Computed values

We ran DFT (r2SCAN) on the (100) surface of Cs3AlO3 (P21/c) and found that its surface energy is 0.20 J/m2.